[HSE06//r2SCAN+rVV10] AlN(10-10), with one NH2 on each top Al and one H on each top N, after replacing 1.1 NH2 per nm² by F, 0.93 nm² cell: vacuum-referenced VBM of the slab's upper half = -6.21 eV, lowest empty level of the top half of the slab, measured from vacuum = -1.03 eV
[PBE0-D3(BJ)/SMD//B3LYP-D4] Cl⁻-induced Al–N bond scission in the AlN model cluster Al(OH)2(H2O)-NHAl(OH)2(H2O) in water, 3 added explicit waters, c(etchant) = 1 mol/L, via initial addition of the new group to the metal (remark: this method missed its lab check; the metal has fewer neighbors than in many solids, so may react far more easily than its film; the metal may hold too few waters; ωB97M-V's barriers on metals are below measured ones; forms with a further bridge, which can be much lower, were left out): largest free energy barrier at 25 °C measured from the reactants or any preceding minimum = 58.4 kJ mol⁻¹, log10 of the pseudo-first-order Eyring rate constant per bond in s⁻¹ at 25 °C and 1 mol/L etchant = 2.6
[RPBE] bcc Nb, Al(Nb)-V(Nb) complex, in the most stable geometry along its diffusion pathway (remark: a rival form or path lies close; the same calculation in PBEsol missed its lab check): minimum principal component of the elastic dipole tensor (positive = expansive) = -11.8 eV, median of the three elastic dipole tensor eigenvalues (positive when the crystal tends to expand) = -11.8 eV, maximum eigenvalue of the elastic dipole tensor Pij (positive = expansive) = -8.7 eV
[r²SCAN] H interstitial near the Al2O3/Al0.25Ga0.75N(0001) interface, 1.4 Å into the amorphous Al2O3 from interface 1, the Ga face, (0001), of Al0.25Ga0.75N against Al2O3, bonded to 1 H at charge +1, bonded to 1 Al + 1 Ga at charge -1 (remark: one site in one model; a metastable level in HSE06; the defect moves or rebonds away from this site; the same calculation in HSE06 missed its lab check): ε(+1/0) − E_VBM, Al0.25Ga0.75N = 2.54 eV
[r2SCAN ΔSCF on r2SCAN+rVV10 geometries] Si(100)-(2×1):H with H–Si–Si–H dimers, Cl atom (in ClOS; bonded to S) of reacted SOCl2 (split into ClOS (on Si) and Cl (on Si)), surface concentration Γ = 0.85 nm⁻² (remark: not checked against measurements; other products may be lower): Cl 2p3/2 binding-energy shift excluding final-state relaxation, relative to Cl bound to S in gaseous SOCl2 = -0.45 eV
[r²SCAN] bulk GaAs (F-43m) in which 3.7% of the arsenic sites are occupied by carbon (impurity density 8.1×10²⁰ cm⁻³), periodic dopants in charge state q = 0, undoped lattice parameters from r2SCAN, w/o SOC (remark: the same calculation in HSE06 missed its lab check): shift of the absorption edge to higher energy = 0.225 eV, optical effective mass of the valence-band holes = 0.426 m₀, unscreened free-carrier plasma energy = 1.62 eV
[r2SCAN+rVV10//rev-vdW-DF2] H–P bond scission in PH* to give H* and P* on CsCl-structured RuSi(110) with mixed Ru/Si termination (remark: not checked against measurements): surface reaction energy ΔE, each adsorbate in its own cell = -0.13 eV
[r2SCAN with spin–orbit coupling + Boltzmann transport with a constant mean free path] Pd-In compound Pd2In [#62], crystal structure from r2SCAN, cell edges b, a, c in order of increasing length (remark: not checked against measurements): relative resistivity change in a transverse magnetic field (orbital effect, averaged over three axes, B times mean free path of 100 T nm) = 3.5 %, relative resistivity change in a transverse magnetic field (orbital effect, averaged over three axes, B times mean free path of 1000 T nm) = 64 %, longitudinal orbital MR ratio [ρ(B) − ρ(0)]/ρ(0) at Bℓ = 100 T nm, three-axis mean = 1.9 %, longitudinal orbital MR ratio [ρ(B) − ρ(0)]/ρ(0) at Bℓ = 1000 T nm, three-axis mean = 31 %
[PBE0-D4//rev-vdW-DF2] solid Ga2(C10H22N2O2)(Me)4 (C10H22N2O2 has SMILES CC(C)(C)N([O-])CCN([O-])C(C)(C)C), molecular crystal, SG C2/c, 2 f.u./primitive cell (remark: the same calculation in rev-vdW-DF2 missed its lab check on differences between like compounds): static energy of sublimation ΔE_sub, phonons and molecular vibrations excluded = 104.4 kJ mol⁻¹, latent heat of sublimation at 298 K, estimated by subtracting 2RT from the static energy = 99.5 kJ mol⁻¹, D4 London dispersion contribution to the sublimation energy (no vibrations) = 113.0 kJ mol⁻¹
[r2SCAN with semicore states] amorphous Ga-Zn oxide (Ga:Zn = 5:1), Ga atom (bonded to 5 O at 1.87 to 1.94 Å), defect-free, quenched sample 1 (remark: such values missed their lab check; a learned potential made the glass): ⁷¹Ga C_Q = 13.4 MHz
[r2SCAN+rVV10] Rh adatom on a free-standing 1T-SnS2 monolayer with a nearest-neighbour S divacancy across the layer, one vacancy in the top and one in the bottom face, adsorption site, 46-atom periodic sheet: HOMO energy relative to the vacuum level on the atom's side = -5.90 eV, energy of the lowest unoccupied state referenced to the atom-side vacuum level = -5.38 eV
[PBE0-D3(BJ)//ωB97X-D3(BJ)] gaseous WI5⁺, singlet, cation of: tungsten pentaiodide (remark: a ground state's spin is unsure; the ion may have a lower form): singlet–triplet splitting ΔEST (triplet minus singlet, no ZPE) = 0.19 eV
[r²SCAN] O_i in a-In-Zn-O (In:Zn = 1:1), charge -1, with O bonded to Zn at 2.09 Å, Zn at 2.13 Å, Zn at 2.13 Å, In at 2.18 Å (remark: a learned potential made the glass): net Bader charge of that oxygen atom = -1.04 e
[r2SCAN-D4//ωB97X-D3(BJ)] gas-phase DEA channel InH2(OH) + e⁻ → InH2 + OH⁻ (remark: not checked against measurements): thermodynamic threshold (T = 0 K) = 2.19 eV
[ωB97M(2)//PBE0-D3(BJ)] the gas-phase reaction cyclo[C(CH3)(SiCl3)CHCHCHCH] → cyclo[C(SiCl3)CHCHCHCH] + CH3 (remark: not checked against measurements): molar enthalpy of reaction at 298 K = 308.0 kJ mol⁻¹
[HSE] O2_i molecule in a-In-Ga-Zn-O at an In:Ga:Zn atomic ratio of 2:3:1, at a void-edge site hosting molecular O2 (S = 1) at q = 0, neither O coordinated to a metal (remark: a learned potential made the glass; not checked against measurements, and a related check on crystals missed; one site in one model): U_eff = -0.93 eV
[transition-state theory on optB88-vdW//r2SCAN+rVV10] amorphous SiO2 with 4.1 OH per nm², dichlorobis(cyclopentadienyl)hafnium adsorbed, 1.45 nm² cell, gas at 10 Pa (remark: not checked against measurements; one patch of a glass that a learned potential made; the reference surface relaxed to a lower form; the slab has a lower form): lg θeq for molecular adsorption at 250 °C, with no reactions considered = -0.4
[HSE06-D3(BJ)//r2SCAN+rVV10] H-covered 4H-SiC(000-1), neutral As atom on Si's site, 0.98 nm² cell (remark: a state is metallic, and so sensitive to the k-mesh; its electronic state is in doubt; its k-points omit Γ, so the gap may be too wide): theoretical gap of the thin slab with its surface states (with As in the fourth atomic layer) = 0.00 eV, theoretical gap of the thin slab with its surface states (with As in the sixth atomic layer) = 0.00 eV
[optB88-vdW//r2SCAN+rVV10] bare TiN(100), reaction CHO2* → CHO* + O* at a full inhibitor layer of HCOOH (bound by HCOOH → CHO2* + ½ H2; 5.6 per nm²), 1.78 nm² cell (remark: r2SCAN+rVV10 missed its lab check on layers' densities and losses): Ea = 2.33 eV
[r2SCAN on r2SCAN+rVV10 geometries] clean (001)-oriented C54 TiSi2 surface, C atom (bonded to H and 2 C; one of 2 alike) of intact adsorbed MgCp2, surface concentration Γ = 0.64 nm⁻² (remark: the thin slab distorts; the surface is metastable, as it has a lower form; partly dissociated, with a bond stretched by over 18%): ground-state QTAIM charge of C = -0.16 e, final-state partial charge on C from Bader analysis, including the charge of the core hole = -1.24 e, Bader electrons gained by the adsorbate upon core-hole creation (overestimates the charge transfer) = 0.46
[r²SCAN] hexagonal GaN, V(Ga)-H(i) complex, q = -2 (remark: such values missed their lab check, which had only other elements): ΔEB(Ga 2p) relative to the perfect crystal (initial state, mean of 3 atoms 2.8 Å from the defect centre) = -0.54 eV, initial-state chemical shift of the gallium 2p binding energy for one atom 3.1 Å from the centre of the defect, referenced to the perfect lattice = -1.02 eV, ΔEB(Ga 2p) relative to the perfect crystal (initial state, mean of 3 atoms 3.2 Å from the defect centre) = -1.07 eV, ΔEB(Ga 2p) relative to the perfect crystal (initial state, mean of 2 atoms 3.4 Å from the defect centre) = -1.08 eV, ΔEB(Ga 2p) relative to the perfect crystal (initial state, mean of 2 atoms 3.5 Å from the defect centre) = -1.10 eV
[ωB97M-V//ωB97X-D3(BJ)] gas-phase oxidative addition of SiH2Cl2 to Ir(acac)(CO)2 to give IrH(SiHCl2)(acac)(CO)2, acac: acetylacetonate (remark: this method missed its lab check on activation energies): enthalpic barrier at 298 K from infinitely separated reactants along the singlet reaction path = 46.4 kJ mol⁻¹
[r2SCAN+rVV10] clean (11-20) surface of AlN, reaction Zn (adatom) + Al (top layer) → Zn (top layer) + Al (adatom) (an adatom's exchange into the top layer), 1.07 nm² surface cell (remark: not checked against measurements): Ea = 2.72 eV, reverse activation barrier with an intermediate as starting state = 0.38 eV
[HSE06 on r2SCAN geometries] amorphous InGaZnO4 (cooled at 3 K/ps), O atom (bonded to 1 In, 1 Ga and 1 Zn at 1.86 to 2.15 Å), defect-free, quenched sample 5 (remark: such values missed their lab check; a learned potential made the glass): electric quadrupole coupling constant C_Q of the O-17 nucleus = 3.48 MHz
[LDA on r2SCAN geometries] InP (indium phosphide) [#216], APB on (110), translated parallel to the fault from the ideal position, 2×10²⁰ conduction electrons per cm³ (remark: not checked against measurements): fault energy per unit area = 372 mJ/m²
[CCSD(T)//ωB97X-D3(BJ)] gaseous Sb(OH)2, name: dihydroxoantimony (remark: not checked against measurements): vertical IP = 7.84 eV, IP_ad = 7.38 eV, EA_vert = 0.81 eV, adiabatic electron affinity = 1.09 eV, first VDE of the corresponding monoanion = 1.25 eV
[PBEsol + Landauer transport] interstitial N solute at the (101) twin interface in NiSi with the MnP structure, boundary loaded with 0.99 solute atoms per nm² (remark: the same calculation in r2SCAN missed its lab check on pure metals' clean boundaries; a lower structure may exist; may not be converged): excess specific resistance relative to the clean boundary = 0.56 fΩ m², resistance–area product (RA) = 2.16 fΩ m², average reflection probability R = 57.7 %, area-normalized Landauer conductance = 0.2671 ×10¹⁵ S/m²
[PBE0-D3(BJ)//ωB97X-D3(BJ)] the gas-phase dissociative ionization e⁻ + InH(NMe2)2 → In(NMe2)2⁺ + H + 2 e⁻ (remark: not checked against measurements; a ground state's spin is unsure): thermodynamic threshold (T = 0 K) = 9.20 eV
[r²SCAN] interstitial Ge in amorphous SiO2, net charge +1, mean of per-cell minimum-energy sites (remark: a learned potential made the glass): QTAIM charge of Ge = 0.79 e, net magnetic moment (spin) = 1 μB
[ωB97M-V/SMD//B3LYP-D4] the aqueous cleavage of the Ge-O bond of GeH2(GeH3)-OH (a cluster model of germanium) by H2O2 (keeping its O-O bond), 3 further explicit waters, etchant at 1 mol/L, associative path (remark: this method missed its lab check): largest free energy barrier at 25 °C measured from the reactants or any preceding minimum = 98.6 kJ mol⁻¹, log10 of the pseudo-first-order Eyring rate constant per bond in s⁻¹ at 25 °C and 1 mol/L etchant = -4.5, log_10 of the per-bond second-order Eyring rate constant (M⁻¹ s⁻¹) at 25 °C in the dilute limit = -4.5
[r²SCAN] La-doped zinc-blende AlN (8.33% of cations replaced), zero pressure, one Al44La4N48 SQS (remark: not checked against measurements): total energy relative to the wurtzite structure = 44.0 meV per formula unit
[rev-vdW-DF2//r2SCAN+rVV10] Cl-covered monoclinic HfO2(-111), 9.2 Cl atoms/nm², reaction Hf* + 4 Cl* + 2 CO(g) → Hf vacancy + HfCl4(CO)2(g) at a top Hf atom (originally bonded to 4 O and 3 Cl), 1.31 nm² surface cell (remark: not checked against measurements; includes the strain of a crowded layer; may include a rearrangement of the surface): overall reaction energy, normalized per atom removed = 0.26 eV